{"formula": "monoclinic ZrO₂:(N,H) (P21/c, N on 1.56% and H on 1.56% of anion sites)", "case": "no external stress, supercell composition Zr₃₂O₆₂NH", "xc": "DFT (PBEsol)", "remark": "not checked against measurements", "energy relative to the polar orthorhombic Pca2_1 phase [meV per formula unit]": -59.1}
{"formula": "bare Si(100) in the p(2×2) buckled-dimer reconstruction", "case": "C atom (bonded to 2 H, N and C; one of 6 alike) of intact adsorbed Ta(NtBu)(NEt2)3, surface coverage 0.42 nm⁻²", "xc": "PBEsol ΔSCF on r2SCAN+rVV10 geometries", "remark": "its lab check passed, but had no case like this; at best metastable, as a reacted form is lower", "C 1s binding energy (referenced to the vacuum level of the adsorbate-free surface, calibrated to one measured line) [eV]": 290.49}
{"formula": "rearranged form of bare monoclinic HfO2(001), then modified (O replaced by S: 8.5 per nm²)", "case": "recoil ejection of Hf from the surface, kick along the outward normal to the Hf atom, which has 2 Hf-O and 4 Hf-S bonds to the surface and lies 1.38 Å below the highest atom, 1.06 nm² cell at 0 K, one trajectory after a recoil of 14.1 eV, the departing fragment being the kicked atoms with any ligands that hung on them, less any that have broken away", "xc": "r2SCAN molecular dynamics", "remark": "may be off, as the trajectory didn't conserve energy well", "fragment magnetic moment from atomic-sphere integration, t = 14.71 fs [μB]": 0.00, "fragment magnetic moment from atomic-sphere integration, t = 27.79 fs [μB]": 0.00, "fragment magnetic moment from atomic-sphere integration, t = 45.26 fs [μB]": 0.00, "fragment magnetic moment from atomic-sphere integration, t = 63.25 fs [μB]": 0.00, "fragment magnetic moment from atomic-sphere integration, t = 81.25 fs [μB]": 0.00, "fragment magnetic moment from atomic-sphere integration, t = 102.25 fs [μB]": 0.00}
{"formula": "intermediate complex in the ligand exchange ReF₆ + Al(CH₃)₂Cl → ReClF₅ + Al(CH₃)₂F in the gas phase", "case": "doublet, both the original and the newly formed bonds present", "xc": "ωB97X-D3(BJ)", "r(Al–F) for the bond made in the reaction [angstrom]": 1.82, "Al–F Mayer BO (bond made in the reaction)": 0.55}
{"formula": "α-AlF₃(011̄2) with one extra AlF₃ formula unit", "case": "reaction Al* + 3 F* + Htfac(g) → AlF2(tfac)(g) + HF(g) (tfac = trifluoroacetylacetonate) at the added Al atom (originally bonded to 5 F), cell area 1.92 nm²", "xc": "HSE06-D3(BJ)//r2SCAN+rVV10", "remark": "r2SCAN+rVV10 missed its lab check on which materials etch", "net reaction energy per atom removed [eV]": 2.16}
{"formula": "bare GaN (101̄0) substrate", "case": "F atom (in F5W; bonded to W; F-W 1.83 Å; one of 3 alike) of the adsorbed product of the step WF6 → WF5* + F*, surface coverage 1.01 nm⁻²", "xc": "HSE06 ΔSCF on r2SCAN+rVV10 geometries", "remark": "not checked against measurements; the product may have lower forms; less sure, as electrons probably drifted into a level that the hole pulls down", "EB(F 1s) − EB(F 1s, F bonded to W in WF₆ gas) [eV]": -2.95}
{"formula": "single Fe adatom on uncoated RuAl(110)", "xc": "rev-vdW-DF2", "remark": "the same calculation in r2SCAN+rVV10 missed its lab check on metal adatoms", "adatom adsorption energy E_ads (gas-phase atom as zero, negative if bound) [eV]": -4.214}
{"formula": "a-GaZnO (Ga:Zn = 1:1)", "case": "Zn atom (bonded to 4 O; 3.64 Å from the defect) at interstitial H (charge +1; as a hydroxyl; nearest metals Ga at 2.4 Å, Ga at 2.4 Å, Zn at 2.5 Å, Zn at 2.6 Å and Zn at 2.9 Å)", "xc": "LAK on r2SCAN geometries", "remark": "such values missed their lab check; a learned potential made the glass", "⁶⁷Zn quadrupolar coupling constant C_Q [MHz]": 33.3}
{"formula": "reaction Si((CH₂)₃NH₂)(OH)₂-OSiH₃ + H₃PO₄ in water that cleaves the Si-O bond (cluster model of low-k film or silane monolayer)", "case": "3 added explicit waters, c(etchant) = 1 mol/L, along the associative path", "xc": "ωB97M-V/C-PCM//B3LYP-D4", "remark": "this method missed its lab check", "effective activation Gibbs energy at 25 °C (maximum rise above the lowest preceding minimum, reactants included) [kJ/mol]": 51.8, "base-10 logarithm of the per-bond Eyring rate in s⁻¹ at 25 °C and an etchant concentration of 1 mol L⁻¹": 3.7}
{"formula": "baddeleyite (zirconium(IV) oxide)", "case": "hydrogen-aluminum pair (Hᵢ–Al_Zr), charge +1, spin 1/2, about C1 symmetry, nucleus: O with 1 Al at 1.96 Å and 3 Zr at 2.14 to 2.34 Å, 2.7 Å from the atom with the most spin", "xc": "r2SCAN on HSE06 geometries", "remark": "a lower, rearranged state exists; in a test radical the isotropic part was over 25% off the all-electron value", "¹⁷O A_iso [MHz]": -5.11, "anisotropic part b of the ¹⁷O hyperfine interaction (A∥ = a_iso + 2b) [MHz]": -5.80}
{"formula": "Sb/Ge(100)-p(2×2) (single adatom, clean surface with buckled dimers)", "case": "no chemical reaction with the support", "xc": "DFT (PBEsol)", "remark": "the same calculation in r2SCAN+rVV10 missed its lab check; may include a change of the surface itself; the intact adatom is only metastable", "adatom binding energy Eb, free-atom reference (positive = bound) [eV]": 2.85}
{"formula": "VSi₂ (vanadium disilicide)", "sg": "P6₂22, hexagonal", "case": "vacancy-boron pair (Vac_V–Bᵢ), in a hole beside the vacant site", "xc": "r2SCAN + defect scattering theory", "remark": "not checked against measurements; only the initial slope, as a whole at.% may add far less", "direction-averaged residual resistivity per atomic percent in the dilute limit [μΩ cm per at.%]": 87.8, "Δρ0,a/c in the dilute limit [μΩ cm per at.%]": 110, "dilute-limit defect resistivity per at.% for current along c [μΩ cm per at.%]": 43.8}
{"formula": "reaction AlH(iPr-amd)* → Al(iPr-amd)* + H* on Co(0001)", "case": "iPr-amd: N,N'-diisopropylacetamidinate", "xc": "harmonic transition-state theory on optB88-vdW//rev-vdW-DF2", "remark": "the same calculation in rev-vdW-DF2 missed its lab check on barriers", "log10(k1/s⁻¹), forward step, T = 200 °C": 9.8, "log10(k1/s⁻¹), forward step, T = 300 °C": 10.3, "log10(k1/s⁻¹), forward step, T = 400 °C": 10.7}
{"formula": "IrO₂ (iridium(IV) oxide)", "sg": "P4₂/mnm, tetragonal", "case": "Pt solute, chemical potentials bounded by the elemental phases or spontaneous vacancy formation, competing compounds not considered", "xc": "optB86b-vdW on r2SCAN geometries", "remark": "not checked against measurements; this route is in doubt", "equilibrium activation energy for diffusion by the interstitial mechanism, relative to its most stable site (Ir-rich limit) [eV]": 5.44, "equilibrium activation energy for diffusion by the interstitial mechanism, relative to its most stable site (O-rich limit) [eV]": 8.28}
{"formula": "gas-phase ligand exchange PtH(MeCp)(CH3)2 + AlH3 → PtH2(MeCp)(CH3) + AlH2(CH3)", "xc": "r2SCAN-D4//ωB97X-D3(BJ)", "remark": "not checked against measurements", "enthalpy of the singlet transition state for step 2 of 2 relative to the separated reactants at 298 K [kJ/mol]": -45.1}
{"formula": "cubic diindium trioxide", "case": "rhodium substituting for indium (RhIn), charge +1, spin 1/2, on the In site with 6 O at a mean 2.18 Å, about Ci symmetry, nucleus: In with 6 O at 2.11 to 2.29 Å, 3.34 Å from the atom with the most spin, mean of 2 alike", "xc": "PBEsol on HSE06 geometries", "atomic spin population (Voronoi partitioning) [electrons]": 0.011}